## Nb2Pd4InGa [Pmmm, no. 47], sheared by +6.75% between the [001] and [100] axes
HSE06 hybrid DFT results
DOS within ~0.2 eV of E_F: 0.505 states/eV per atom
ΔE vs. the undeformed cell: 21.19 meV atom⁻¹
stress in shear: 6.270 GPa

## TiWAl6 [C2/m]
rev-vdW-DF2 results
DOS within ~0.2 eV of E_F: 0.233 states/eV per atom

## Ir4Al5Ge [Cmmm, no. 65]
WC results
DOS within ~0.2 eV of E_F: 0.533 states/eV per atom

## NbAu6Ag [C2/m, no. 12], [001] axis strained uniaxially by -2.4%
WC results
DOS within ~0.2 eV of E_F: 0.461 states/eV per atom

## V4GaC2As [P-6m2, no. 187]
DFT-LDA results
DOS within ~0.2 eV of E_F: 0.559 states/eV per atom

## Mn2CoIn [F-43m, no. 216]
LDA (VWN) results
remark: doubtful
DOS within ~0.2 eV of E_F: 0.524 states/eV per atom
⟨v_F⟩: 1.714 10⁵ m/s
spin polarization near E_F: 28.31 %
maximum site-projected spin moment: 2.922 Bohr magnetons

## Hf5TaNbC3 [P3m1]
HSE06 hybrid DFT results
DOS within ~0.2 eV of E_F: 0.356 states/eV per atom

## Ca3ZnO [Pm-3m, no. 221], +2% biaxial strain in (110), no Poisson relaxation
r2SCAN meta-GGA results
DOS within ~0.2 eV of E_F: 0.546 states/eV per atom
ΔE vs. the undeformed cell: 6.643 meV atom⁻¹
mean biaxial stress (tension positive): 2.313 GPa